First-principles data

We ran r2SCAN meta-GGA on Bi2NbRh2Sc (space group Pmn21) and found that its Pugh ratio (K/G) is 2.44, its longitudinal sound velocity v_L is 4.47 km s⁻¹, its transverse speed of sound is 2.30 km s⁻¹, its mean sound velocity v_m is 2.58 km s⁻¹, its characteristic Debye temperature Θ is 277 K and its minimal lattice thermal conductivity (k_min) is 0.66 W/m·K.
We ran r2SCAN+U on FeO8RbS2 (space group P-3) and found that its Pugh ratio (K/G) is 1.16, its longitudinal sound velocity v_L is 4.31 km s⁻¹, its transverse speed of sound is 2.73 km s⁻¹, its mean sound velocity v_m is 3.01 km s⁻¹, its characteristic Debye temperature Θ is 369 K and its minimal lattice thermal conductivity (k_min) is 0.93 W/m·K.
When Al3C4Hf2 (space group P63/mmc) is calculated with r2SCAN meta-GGA (remark: metallic, and in good metals electrons carry most of the heat), the Pugh ratio (K/G) is 1.23, the longitudinal sound velocity v_L is 7.51 km s⁻¹, the transverse speed of sound is 4.69 km s⁻¹, the mean sound velocity v_m is 5.17 km s⁻¹, the characteristic Debye temperature Θ is 678 K and the minimal lattice thermal conductivity (k_min) is 1.8 W/m·K.
We ran r2SCAN meta-GGA on Ca2MgAg3Sn4 (space group P-4m2) (remark: metallic, and in good metals electrons carry most of the heat) and found that its Pugh ratio (K/G) is 2.97, its longitudinal sound velocity v_L is 3.71 km s⁻¹, its transverse speed of sound is 1.79 km s⁻¹, its mean sound velocity v_m is 2.01 km s⁻¹, its characteristic Debye temperature Θ is 205 K and its minimal lattice thermal conductivity (k_min) is 0.48 W/m·K.
When Ta6Mo2Rh (space group C2/m) is calculated with r2SCAN meta-GGA (remark: metallic, and in good metals electrons carry most of the heat), the Pugh ratio (K/G) is 2.15, the longitudinal sound velocity v_L is 5.02 km s⁻¹, the transverse speed of sound is 2.69 km s⁻¹, the mean sound velocity v_m is 3.01 km s⁻¹, the characteristic Debye temperature Θ is 349 K and the minimal lattice thermal conductivity (k_min) is 0.88 W/m·K.
When CaCoN (space group P4/mmm) is calculated with r2SCAN meta-GGA, the Pugh ratio (K/G) is 1.70, the longitudinal sound velocity v_L is 6.67 km s⁻¹, the transverse speed of sound is 3.83 km s⁻¹, the mean sound velocity v_m is 4.25 km s⁻¹, the characteristic Debye temperature Θ is 513 K and the minimal lattice thermal conductivity (k_min) is 1.3 W/m·K.
We ran r2SCAN meta-GGA on LaN2OW (space group P21/c) (remark: metallic, and in good metals electrons carry most of the heat) and found that its Pugh ratio (K/G) is 2.19, its longitudinal sound velocity v_L is 6.18 km s⁻¹, its transverse speed of sound is 3.29 km s⁻¹, its mean sound velocity v_m is 3.68 km s⁻¹, its characteristic Debye temperature Θ is 469 K and its minimal lattice thermal conductivity (k_min) is 1.3 W/m·K.
When YWN2 (space group Pnma) is calculated with r2SCAN meta-GGA (remark: metallic, and in good metals electrons carry most of the heat), the Pugh ratio (K/G) is 1.52, the longitudinal sound velocity v_L is 6.61 km s⁻¹, the transverse speed of sound is 3.91 km s⁻¹, the mean sound velocity v_m is 4.34 km s⁻¹, the characteristic Debye temperature Θ is 564 K and the minimal lattice thermal conductivity (k_min) is 1.5 W/m·K.
We ran r2SCAN+U+rVV10 on C2H7FeO8P (space group P21/c) and found that its Pugh ratio (K/G) is 1.93, its longitudinal sound velocity v_L is 5.59 km s⁻¹, its transverse speed of sound is 3.09 km s⁻¹, its mean sound velocity v_m is 3.44 km s⁻¹, its characteristic Debye temperature Θ is 504 K and its minimal lattice thermal conductivity (k_min) is 1.6 W/m·K.
We ran r2SCAN meta-GGA on Ba2Cu3O5 (space group Cmmm) and found that its Pugh ratio (K/G) is 2.10, its longitudinal sound velocity v_L is 5.33 km s⁻¹, its transverse speed of sound is 2.88 km s⁻¹, its mean sound velocity v_m is 3.21 km s⁻¹, its characteristic Debye temperature Θ is 388 K and its minimal lattice thermal conductivity (k_min) is 1.0 W/m·K.
We ran r2SCAN meta-GGA on AgCo2Y3 (space group P4/mmm) (remark: metallic, and in good metals electrons carry most of the heat) and found that its Pugh ratio (K/G) is 1.79, its longitudinal sound velocity v_L is 4.43 km s⁻¹, its transverse speed of sound is 2.50 km s⁻¹, its mean sound velocity v_m is 2.79 km s⁻¹, its characteristic Debye temperature Θ is 301 K and its minimal lattice thermal conductivity (k_min) is 0.69 W/m·K.
We ran r2SCAN meta-GGA on Ag2La2Mg (space group P4/mbm) (remark: metallic, and in good metals electrons carry most of the heat) and found that its Pugh ratio (K/G) is 3.63, its longitudinal sound velocity v_L is 3.39 km s⁻¹, its transverse speed of sound is 1.52 km s⁻¹, its mean sound velocity v_m is 1.71 km s⁻¹, its characteristic Debye temperature Θ is 168 K and its minimal lattice thermal conductivity (k_min) is 0.39 W/m·K.
We ran r2SCAN meta-GGA on Mo2TaTi6 (space group C2/m) (remark: metallic, and in good metals electrons carry most of the heat) and found that its Pugh ratio (K/G) is 2.46, its longitudinal sound velocity v_L is 5.50 km s⁻¹, its transverse speed of sound is 2.83 km s⁻¹, its mean sound velocity v_m is 3.17 km s⁻¹, its characteristic Debye temperature Θ is 368 K and its minimal lattice thermal conductivity (k_min) is 0.95 W/m·K.
When ZrCrGe2 (space group Pbam) is calculated with r2SCAN meta-GGA (remark: metallic, and in good metals electrons carry most of the heat), the Pugh ratio (K/G) is 1.28, the longitudinal sound velocity v_L is 5.61 km s⁻¹, the transverse speed of sound is 3.47 km s⁻¹, the mean sound velocity v_m is 3.83 km s⁻¹, the characteristic Debye temperature Θ is 447 K and the minimal lattice thermal conductivity (k_min) is 1.1 W/m·K.
We ran r2SCAN meta-GGA on BiHf6In (space group Pm-3) (remark: metallic, and in good metals electrons carry most of the heat) and found that its Pugh ratio (K/G) is 3.35, its longitudinal sound velocity v_L is 3.43 km s⁻¹, its transverse speed of sound is 1.58 km s⁻¹, its mean sound velocity v_m is 1.78 km s⁻¹, its characteristic Debye temperature Θ is 190 K and its minimal lattice thermal conductivity (k_min) is 0.47 W/m·K.
We ran r2SCAN meta-GGA on CoHf6In2 (space group P-62m) (remark: metallic, and in good metals electrons carry most of the heat) and found that its Pugh ratio (K/G) is 1.89, its longitudinal sound velocity v_L is 4.09 km s⁻¹, its transverse speed of sound is 2.28 km s⁻¹, its mean sound velocity v_m is 2.54 km s⁻¹, its characteristic Debye temperature Θ is 275 K and its minimal lattice thermal conductivity (k_min) is 0.64 W/m·K.